1. Al2CuAg2 [R3m], (11-20) facet, 8.6 Å film: r²SCAN surface energy σ 1.10 J/m2
2. Ti3Hf3Ge2Si [P31m], neutral Ge-on-Ti antisite defect (GeTi), 27-atom cell: HSE density of electronic states g(E) within roughly 0.4 eV on either side of the Fermi level 0.400 states/eV per atom
3. lithium niobate (LiNbO3) [Pm], Re atom occupying a Nb lattice site (ReNb), 1 in 6: r²SCAN cell parameter a 3.903 Å, b-axis length 3.908 Å, c 4.069 Å, ⟨d⟩ from the doped site to its 5 NNs 1.923 Å, per-atom volume change ΔV/V_0 -0.872 %
4. Cu3Ag, (110)-cut slab, about 8 Å thick ({100} on the underlying cubic axes), with Rh for the outermost Ag: GGA-PBEsol nearest-neighbor distance averaged over all atoms 2.485 Å, thickness t measured between outermost atomic centres 5.636 Å, distance from a substituent to the closest unsubstituted atom of the slab 2.623 Å
5. Ir2SbAsTe2 [P21]: HSE (remark: doubtful: two programs disagree under PBEsol) formation enthalpy -0.62 eV atom⁻¹
6. K2BaPtO4 [I-4m2], Sb substituting for Pt, 1 in 4: r²SCAN energy of substitution -3.57 eV
7. Cd3Zn2TeSe4 [Cm]: HSE formation enthalpy -0.75 eV atom⁻¹
8. PbAt2 [Cmc21]: DD-r2SCANH calculated E_gap 2.43 eV
9. orthorhombic dicobalt silicide, Ni atom occupying a Si lattice site (NiSi), 1 in 8: mBEEF density of electronic states g(E) within roughly 0.4 eV on either side of the Fermi level 0.643 states/eV per atom, spin polarization near the Fermi level -31.54 %, total spin magnetic moment of the cell 15.69 μB, maximum spin magnetic moment on a single atom 1.443 μB
10. InNiCoSb [P21], (100) facet, 9.7 Å film: PBEsol+DMFT largest lasting magnetic moment of any d shell in the paramagnetic regime 0.456 μB, largest instantaneous d-electron local moment 1.450 μB, quasiparticle mass renormalisation 1.656
11. RuHfSc4 [P4/mmm]: GGA-PBEsol density of electronic states g(E) within roughly 0.2 eV on either side of the Fermi level 1.085 states/eV per atom, polycrystalline shear modulus in the Voigt-Reuss-Hill approximation 37.42 GPa, aggregate Young's modulus Y (VRH) 96.55 GPa, elastic stiffness coefficient c11 164.2 GPa, elastic stiffness coefficient c12 38.25 GPa, elastic stiffness coefficient c13 51.31 GPa
12. Cu8GaAl2 [P-1], (100) surface, 7.1 Å film: HSE (remark: doubtful: it includes the strain energy of another functional's geometry) surface energy σ 1.55 J/m2